Calculated properties

- (111) face of bare copper, ordered monolayer of the alkyne C14H26 (R-C≡CH → RCC* + ½ H2, R = dodecyl): optB88-vdW on rev-vdW-DF2 geometries (remark: this kind of calculation missed its lab check) grafting density σ with minimum energy per molecule (σ = 3.64, 4.55 or 5.21) 4.55 molecules/nm²
- bare Co(0001) vs. methylated amorphous SiO2 standing in for SiOCH, σ(Si-CH3) = 2.8 nm⁻², σ(OH) = 1.4 nm⁻², initial uptake of bis(ethylcyclopentadienyl)ruthenium after the inhibitor bis(dimethylamino)dimethylsilane (100 Pa; a full layer wherever it stays), gas-phase precursor at a pressure of 10 Pa: transition-state theory on r²SCAN+rVV10 (no better than guessing on published processes) (remark: this method missed its lab check on sticking probabilities; first steps on ideal surfaces, not a film's selectivity; one patch of a glass that a learned potential made; the slab may have a lower form; this approach missed its lab check on selectivity; uptake on Co(0001) may be too high; uptake on SiOCH may be too high) log10(R_Co(0001)/R_SiOCH) for uptake at 150 °C 28.1, log10(R_Co(0001)/R_SiOCH) for uptake at 250 °C 22.7, log10(R_Co(0001)/R_SiOCH) for uptake at 350 °C 19.1
- NH3 adsorbed on bare Mo(110), coverage 0.89 per nm², intact: r²SCAN+rVV10 net charge of the adsorbed species by Bader partitioning 0.06 e, ΔΦ_ads -0.73 eV
- 2H-WS2 in P6_3/mmc, no. 194, Si substitutional on W: DFT-HSE06 r_min(Si–S), charge state q = 0 2.20 angstrom, off-centre displacement of the Si atom at charge 0 0.54 angstrom, r_min(Si–S), charge state q = -1 2.30 angstrom, off-centre displacement of the Si atom at charge -1 0.04 angstrom, r_min(Si–S), charge state q = -2 2.30 angstrom, off-centre displacement of the Si atom at charge -2 0.02 angstrom
- fluorinated bixbyite In2O3(111), F areal density 3.4 × 10¹⁴ cm⁻², reaction In(NMe2)2* + F* + HNMe2(g) → In(NMe2)3* + HF(g) at a top In atom (originally bonded to 3 O and 3 F), periodic surface cell, 1.78 nm² in area: ωB97M-V//r²SCAN+rVV10 (remark: not checked against measurements; a state may be metastable) ligand-uptake reaction energy 1.40 eV
- amorphous-phase MgSiO3: PBEsol on r²SCAN+rVV10 cells (remark: a learned potential made the glass) calculated bandgap including band-tail states 3.80 eV
- gas-phase dissociative electron attachment e⁻ + AlCpMe2 → AlCpMe + CH3⁻: PBE0-D3(BJ)//ωB97X-D3(BJ) (remark: not checked against measurements) thermodynamic energy threshold E_thr at 0 K 3.23 eV
- O-covered TiN(111) (1 ML O in the sites the next N layer would occupy), 1/3 of the O carrying H, (ethylcyclopentadienyl)(pyrrolyl)ruthenium adsorbed, 0.93 nm² of surface per supercell: transition-state theory on optB88-vdW//r²SCAN+rVV10 (remark: not checked against measurements) molecular desorption activation energy from the local Arrhenius slope at 250 °C 1.40 eV, log10 of the rate coefficient for molecular desorption in s⁻¹ at 150 °C 2.0, log10 of the rate coefficient for molecular desorption in s⁻¹ at 250 °C 5.2, log10 of the rate coefficient for molecular desorption in s⁻¹ at 350 °C 7.4, log10 of the rate coefficient for molecular desorption in s⁻¹ at 450 °C 8.9
- isolated neutral Ru–Au atom pair, collision: head-on, energy: CM frame, electronic state: lowest found: scalar-relativistic ωB97M-V (remark: not checked against measurements) closest-approach distance at 1 eV 1.995 angstrom, closest-approach distance at 3 eV 1.896 angstrom, closest-approach distance at 10 eV 1.706 angstrom, closest-approach distance at 30 eV 1.476 angstrom, closest-approach distance at 100 eV 1.207 angstrom, closest-approach distance at 300 eV 0.972 angstrom
- InGaZnO4 quenched into the amorphous state at 270 K ps⁻¹, O atom (bonded to 2 In and 1 Ga; 3.90 Å from the defect) at an O vacancy (charge +2; the missing O was bonded to 2 In and 2 Zn; nearest metals In at 2.4 Å, Zn at 2.4 Å, In at 2.4 Å, Zn at 2.5 Å and Zn at 3.2 Å): DFT-r2SCAN (remark: not checked against measurements; a learned potential made the glass; without the cell's charged background, about 0.2 eV higher per unit of positive charge; with the core hole its sign may differ) initial-state O 1s core-level binding energy shift relative to the O average in the defect-free film 0.05 eV, initial-state O 1s core-level shift (CLS) from the same atom's binding energy in the pristine structure -0.05 eV
- amorphous In-Ga-Zn-O (In:Ga:Zn = 3:1:2), Zn atom (bonded to 4 O; to 5 O without the defect; 3.58 Å from the defect) at an O vacancy holding two H (charge 0; as two H on metals; the missing O was bonded to 1 In, 1 Ga and 2 Zn; nearest metals Zn at 1.9 Å, Ga at 1.9 Å, Zn at 2.2 Å, In at 2.8 Å and Ga at 3.4 Å): DFT-r2SCAN (remark: such values missed their lab check; a learned potential made the glass) C_Q (e²qQ/h) of ⁶⁷Zn 16.7 MHz, quadrupole asymmetry parameter η 0.66
- In_5/α-Al2O3(0001) (clean surface), no reaction with the surface: DFT-PBEsol (remark: the same calculation in r2SCAN+rVV10 missed its lab check; the flat form isn't level) energy of the heaped or upright form less the flat-lying form 0.35 eV
- SnF4(001) slab, ligand transfer F* + SiHCl(CH3)2 → Cl* + SiHF(CH3)2, which hands Cl to a top Sn atom (originally bonded to 6 F), periodic surface cell, 1.65 nm² in area: ωB97M-V//r²SCAN+rVV10 (remark: r2SCAN+rVV10 missed its lab check on barriers; a higher saddle may lie on the way) ΔE‡ relative to the adsorbed state 0.66 eV, energy of the transition state relative to the isolated reactants 0.24 eV, barrier for the reverse step, starting from the adsorbed products 1.53 eV
- NbAl3 in I4/mmm, no. 139, D0_22 structure, 0.2 at.% excess Al: RPBE + transition-state theory with r²SCAN vibrations (remark: the same calculation in r2SCAN missed its lab check on diffusion in compounds; leaves out a mechanism that could be faster; a lower path may exist) local Arrhenius slope −kB ∂ln D/∂(1/T) at 300 °C for net-transport, non-tracer D of Nb along c 5.38 eV, log10 D_Nb (cm²/s) at 100 °C, ∥ c, net transport, not tracer -72.5, log10 D_Nb (cm²/s) at 300 °C, ∥ c, net transport, not tracer -47.2, log10 D_Nb (cm²/s) at 400 °C, ∥ c, net transport, not tracer -40.1
- α-Ga2O3 in R-3c, no. 167, interstitial Zn atom: DD-RSH-CAM + a hydrogenic model with r²SCAN's band mass (remark: a lower state may be missing; the host's gap may be too wide; this method missed its lab check) (+1/+2) double donor level above the valence band 5.83 eV, (+1/+2) double donor level below the conduction band 0.07 eV, (0/+1) donor level above the valence band 5.89 eV, (0/+1) donor level below the conduction band 0.02 eV
- reaction TiCl2* + H* → TiCl* + HCl* on Al-terminated Al3Ti(110): rev-vdW-DF2 (remark: this method missed its lab check) ETS − EIS, with the reactants adsorbed separately as the initial state 2.00 eV
- surface decomposition of CH3CHNCH3* to CH3CNCH3* + H* on the Al termination of RuAl(100): harmonic transition-state theory on rev-vdW-DF2 (remark: this method missed its lab check on barriers) log10 of the forward rate coefficient in s⁻¹ at 200 °C 9.9, log10 of the forward rate coefficient in s⁻¹ at 300 °C 10.5, log10 of the forward rate coefficient in s⁻¹ at 400 °C 11.0, log10 of the reverse rate constant in s⁻¹ at 300 °C, per site at unit coverages 8.5, reactive sticking coefficient at 300 °C (log10) 0.0
- amorphous In-Ga oxide (In:Ga = 1:1), Ga atom (bonded to 5 O; to 4 O without the defect; 2.54 Å from the defect) at interstitial H (charge -1; as a hydroxyl; nearest metals Ga at 2.5 Å, In at 2.7 Å, Ga at 2.8 Å, In at 3.1 Å and Ga at 3.3 Å): HSE06 on r²SCAN geometries (remark: such values missed their lab check; a learned potential made the glass; it may ionize in a larger cell; metals trap two of the electrons, and in HSE06 such forms are almost never as stable as charge +1; includes a lasting rearrangement of the glass) ⁷¹Ga NMR quadrupolar coupling parameter C_Q -17.0 MHz
- gas-phase reaction HfCpCl3 + C6H5OH → Hf(OC6H5)CpCl2 + HCl, second reactant: a molecular model of a phenolic hydroxyl; surface modeled: an oxidised carbon mask, or a resist: ωB97X-D3(BJ) length of the reacting Hf–Cl bond in the first reactant 2.35 angstrom, MBO of the reacting Hf–Cl bond in reactant 1 1.10, Hirshfeld partial charge on the Hf atom of the first reactant 0.56 e, separation between the H and O atoms of the second reactant's reacting bond 0.96 angstrom, Mayer bond order in reactant 2 of the H–O bond involved in the reaction 0.96
- the gas-phase dissociative ionization e⁻ + TiClBr2 → TiClBr + Br⁺ + 2 e⁻: CCSD(T)//ωB97X-D3(BJ) (remark: not checked against measurements) thermodynamic energy threshold E_thr at 0 K 15.52 eV
- SnO2 (P42/mnm) heavily doped with Nb to 1.1×10²¹ cm⁻³ (4.17% substitution of Sn), periodic arrangement of neutral dopant atoms, cell size and shape as in the undoped r2SCAN bulk: DFT-r2SCAN (remark: the same calculation in HSE06 missed its lab check; dopant states pin the Fermi level, so the carrier count is an estimate) relative change in optical effective mass due to spin-orbit coupling for the undoped host with rigid bands at the same electron density 0.0 %
- WOCl4 in I4: rev-vdW-DF2 (remark: not checked against measurements; has imaginary modes) ΔGf at 200 °C (harmonic phonons) relative to solid W, O2(g) at 1 bar and Cl2(g) at 1 bar -1.027 eV atom⁻¹, ΔGf at 300 °C (harmonic phonons) relative to solid W, O2(g) at 1 bar and Cl2(g) at 1 bar -0.962 eV atom⁻¹, ΔGf at 400 °C (harmonic phonons) relative to solid W, O2(g) at 1 bar and Cl2(g) at 1 bar -0.898 eV atom⁻¹
- WOCl3 + HCl abstraction channel of the gas-phase H + WOCl4 reaction: PBE0-D3(BJ)//ωB97X-D3(BJ) (remark: the same calculation in ωB97M-V missed its lab check on transition metals' reaction enthalpies; strong spin-orbit coupling is left out) ΔH_rxn at 298 K -136.6 kJ/mol
- amorphous Si3N4 with 4.3 NH2 and 4.3 NH per 100 Å² of surface, reaction N-H* + HfCl4 → N-HfCl3* + HCl at a full inhibitor layer of butanoic acid (bound by nPrCOOH + NH2* → C4H7O2* + NH3; 4.3 per nm²), 1.16 nm² of surface per supercell: r²SCAN+rVV10 (remark: not checked against measurements; its edge-sharing tetrahedra may be unusually reactive; one patch of a glass that a learned potential made; the slab has a lower form) reaction energy from the separated reactants to the separated products -0.09 eV
- GaN (wurtzite), Zn content 8.33% and Nb content 4.17% of cation sites, zero external stress, single Ga42Zn4Nb2N48 SQS cell, lowest-lying free (unconstrained) switching path found, 48-f.u. cell: HSE06 on r²SCAN+rVV10 geometries (remark: not checked against measurements) ferroelectric switching barrier 104.0 meV per formula unit
- the aqueous cleavage of the Sb-O bond of Sb(OH)2-OSb(OH)2 (a cluster model of the native oxide of a III-V compound of Sb) by acid hydrolysis with H3O⁺, 3 further explicit waters, etchant at 1 mol/L, associative path: B3LYP-D4/C-PCM (remark: this method missed its lab check; probably too high, as the hydronium must stay beside the bond) free energy difference at 25 °C between the two points that fix the ωB97M-V barrier (upper minus lower) 4.1 kJ/mol
- gaseous Mo(iPrCp)H2⁺, triplet, rearranged, cation of: dihydrido(isopropylcyclopentadienyl)molybdenum: ωB97X-D3(BJ) shortest Mo–C distance 2.216 angstrom, shortest Mo–H distance 1.785 angstrom
- O3 on aminated monoclinic HfO2(001) bearing 3.8 nm⁻² bridging NH2 and 3.8 nm⁻² bridging OH, molecular adsorption, coverage 0.95 nm⁻²: rev-vdW-DF2//r²SCAN+rVV10 (remark: not checked against measurements; the surface is metastable, as it has a lower form; at best metastable, as a reacted form is lower in r2SCAN+rVV10; a bond of the surface opens) E_slab+ads − E_slab − E_ads,free -0.98 eV
- RuSi in Pm-3m, no. 221, randomly distributed Si vacancies, c = 6.1/100 per lattice site, or 12% relative to Si sites only: DFT-PBEsol minimum Si–Si nearest-neighbor distance 2.78 angstrom, d_min(Si–Ru) 2.37 angstrom, minimum Ru–Ru nearest-neighbor distance 2.33 angstrom
- clean (001)-oriented C54 TiSi2 surface, Si atom (bonded to 2 N and 2 C) of intact adsorbed SiMe2(NMe2)2, coverage 0.64 × 10¹⁴ cm⁻²: r²SCAN ΔSCF on r²SCAN+rVV10 geometries (remark: its lab check passed, but had no case like this; the thin slab distorts; the surface is metastable, as it has a lower form; the hole is probably overscreened in this small cell) Si 2p3/2 BE (vs. EF, one-point calibration to experiment) 102.19 eV, Si 2p3/2 core-level shift with respect to the substrate line 3.21 eV, final-state (screening) contribution to the Si 2p3/2 binding energy shift from the substrate line 1.88 eV
- bare tungsten(110), reaction AlMe3 → C3H8Al* + H* (by C-H scission; AlMe3 = trimethylaluminium), 1.13 nm² of surface per supercell: r²SCAN+rVV10 dTS(C–H) of the bond cleaved in the reaction 1.63 angstrom, lower limit on the imaginary-mode wavenumber at the TS 882 cm^-1
- monolayer In2S3 in the α-In2Se3 structure, biaxially strained by -4%, homogeneous polarization reversal with the lattice clamped: r²SCAN+rVV10 (remark: not checked against measurements; rough) barrier out of a deeper well on the path 149 meV per 5-atom cell